Computed values

Compound & Space group & Theory & Result \\
\hline
Cs2PbMnBr6 & P-3m1 & r2SCAN+U+rVV10 & average manganese spin moment with its induced spin polarisation included 5 μ_B \\
rhombohedral Mg2MnWO6 & R3 & r2SCAN+U & average manganese spin moment with its induced spin polarisation included 5 μ_B \\
K3PbIrO6 & R-3c & r2SCAN meta-GGA & average iridium spin moment with its induced spin polarisation included 1.88 μ_B \\
La$_{2}$Co$_{2}$Si$_{2}$C & C2/m, no. 12 & r2SCAN meta-GGA & average cobalt spin moment with its induced spin polarisation included 0.53 μ_B \\